{"formula": "orthorhombic Cu2AlSi2As3Se2", "sg": "Imm2, No. 44", "xc": "HSE06", "V/N [Å3/atom]": 21.3}
{"formula": "cubic manganese(110) surface", "sg": "I-43m, No. 217", "xc": "BEEF-vdW, on RPBE's structures", "remark": "relaxed again to an a axis 7% shorter than its try's", "energy of adsorption Ead of oxygen at the BEEF-vdW level [eV]": -1.80}
{"formula": "rhombohedral Co3MnSe2S6", "sg": "R-3, No. 148", "xc": "r²SCAN", "shear modulus μ [GPa]": 53, "Young's modulus of elasticity [GPa]": 135}
{"formula": "rhombohedral NaPb12WS14", "sg": "R-3, No. 148", "xc": "r²SCAN+rVV10", "ΔEf [eV per atom]": -0.65}
{"formula": "tetragonal Co4Al3Si", "sg": "P4/mmm, No. 123", "xc": "r²SCAN", "ΔEf [eV per atom]": -0.52}
{"formula": "monoclinic Ta2Te3", "sg": "C2/m, No. 12", "xc": "rev-vdW-DF2", "net magnetization [μB per atom]": 0.00}
{"formula": "orthorhombic KNb2O4(100) surface", "sg": "Pmma, No. 51", "xc": "r²SCAN", "surface formation energy [J m-2]": 0.41}
{"formula": "LiMgAl3P4", "sg": "Pmn21", "xc": "r²SCAN", "V/N [Å3/atom]": 19.5}
{"formula": "NiSc2TiO6", "sg": "R3", "xc": "r²SCAN+U", "V/N [Å3/atom]": 10.9}
{"formula": "rhombohedral Ca3Cd2O5", "sg": "R-3m, No. 166", "xc": "r²SCAN+rVV10", "V/N [Å3/atom]": 13.3}
{"formula": "orthorhombic MgIn3SiAs4P", "sg": "C222, No. 21", "xc": "r²SCAN", "D_calc [g/cm^3]": 4.70, "formation energy with respect to competing phases [meV atom⁻¹]": 30, "cohesive energy (E_coh) [eV per atom]": 3.24}
{"formula": "MoTe2O7", "sg": "P21/c", "xc": "r²SCAN+rVV10", "ΔEf [eV per atom]": -1.51}